Task: estimate the dielectric-dependent PBE0 result for a-Si0.9Y0.1O1.95/gallium nitride (remark: a learned potential made the glass).
Answer: calculated dielectric film band gap (Eg) 8.857 eV

Q: What does dielectric-dependent PBE0 give for a-Y0.6Ti0.4O1.7/gallium nitride (remark: a learned potential made the glass)?
A: The calculated dielectric film band gap (Eg) is 5.469 eV.

Q: What does dielectric-dependent PBE0 give for a-Al0.6B0.4O0.91N0.39/germanium (remark: a learned potential made the glass; this method failed its lab check)?
A: The calculated dielectric film band gap (Eg) is 6.422 eV.

Task: estimate the dielectric-dependent PBE0 result for a-Al0.9Ba0.1O1.05N0.26/gallium nitride (remark: a learned potential made the glass).
Answer: calculated dielectric film band gap (Eg) 5.417 eV

Q: What does dielectric-dependent PBE0 give for a-Be0.6La0.4O1.03N0.11/gallium nitride (remark: a learned potential made the glass)?
A: The calculated dielectric film band gap (Eg) is 5.146 eV.

Task: estimate the dielectric-dependent PBE0 result for a-Si0.9B0.1O1.95/indium arsenide (remark: a learned potential made the glass; this method failed its lab check).
Answer: calculated dielectric film band gap (Eg) 10.020 eV

Task: estimate the dielectric-dependent PBE0 result for a-SiZrO4/ML tungsten diselenide (remark: a learned potential made the glass; this method failed its lab check).
Answer: calculated dielectric film band gap (Eg) 7.309 eV

Task: estimate the dielectric-dependent PBE0 result for a-Ca0.9Al0.1O1.05/gallium nitride (remark: a learned potential made the glass).
Answer: calculated dielectric film band gap (Eg) 5.298 eV

Q: What does dielectric-dependent PBE0 give for a-Sr0.6Zr0.4O1.02N0.25/gallium nitride (remark: a learned potential made the glass)?
A: The calculated dielectric film band gap (Eg) is 3.816 eV.

Task: estimate the dielectric-dependent PBE0 result for a-Ta0.9La0.1O2.4/gallium nitride (remark: a learned potential made the glass).
Answer: calculated dielectric film band gap (Eg) 5.573 eV

Q: What does dielectric-dependent PBE0 give for a-Si0.8Al0.2O0.76N0.76/gallium nitride (remark: a learned potential made the glass)?
A: The calculated dielectric film band gap (Eg) is 6.115 eV.

Task: estimate the dielectric-dependent PBE0 result for amorphous Ga0.9Ti0.1O1.13N0.28 on GaAs (remark: a learned potential made the glass; this method failed its lab check).
Answer: calculated dielectric film band gap (Eg) 3.961 eV

Q: What does dielectric-dependent PBE0 give for a-Si3N4/silicon (remark: a learned potential made the glass; this method failed its lab check)?
A: The calculated dielectric film band gap (Eg) is 4.655 eV.

Task: estimate the dielectric-dependent PBE0 result for a-Sc0.8Y0.2O1.5/gallium nitride (remark: a learned potential made the glass).
Answer: calculated dielectric film band gap (Eg) 5.954 eV

Task: estimate the dielectric-dependent PBE0 result for a-BeO/SiGe (remark: a learned potential made the glass; this method failed its lab check).
Answer: calculated dielectric film band gap (Eg) 8.335 eV

Q: What does dielectric-dependent PBE0 give for a-Ga0.6Y0.4O0.91N0.39/InGaAs2 (remark: a learned potential made the glass; this method failed its lab check)?
A: The calculated dielectric film band gap (Eg) is 3.819 eV.

Q: What does dielectric-dependent PBE0 give for a-SiO2/indium phosphide (remark: a learned potential made the glass; this method failed its lab check)?
A: The calculated dielectric film band gap (Eg) is 9.830 eV.

Task: estimate the dielectric-dependent PBE0 result for a-Zn0.7Ti0.3O1.11N0.12/ML molybdenum ditelluride (remark: a learned potential made the glass; this method failed its lab check).
Answer: calculated dielectric film band gap (Eg) 3.948 eV

Q: What does dielectric-dependent PBE0 give for amorphous Ba0.7Si0.3O0.95N0.24 on GaN (remark: a learned potential made the glass)?
A: The calculated dielectric film band gap (Eg) is 3.914 eV.

Q: What does dielectric-dependent PBE0 give for amorphous ZrO2 on monolayer MoTe2 (remark: a learned potential made the glass; this method failed its lab check)?
A: The calculated dielectric film band gap (Eg) is 5.448 eV.

Task: estimate the dielectric-dependent PBE0 result for a-In0.6Zn0.4O1.3/gallium nitride (remark: a learned potential made the glass).
Answer: calculated dielectric film band gap (Eg) 2.326 eV

Task: estimate the dielectric-dependent PBE0 result for a-Si0.6La0.4O1.8/ML molybdenum disulfide (remark: a learned potential made the glass; this method failed its lab check).
Answer: calculated dielectric film band gap (Eg) 7.354 eV

Q: What does dielectric-dependent PBE0 give for a-Al2O3/InGaAs2 (remark: a learned potential made the glass; this method failed its lab check)?
A: The calculated dielectric film band gap (Eg) is 7.250 eV.

Q: What does dielectric-dependent PBE0 give for a-Mg0.7Ga0.3O1.15/4H-SiC (remark: a learned potential made the glass)?
A: The calculated dielectric film band gap (Eg) is 5.344 eV.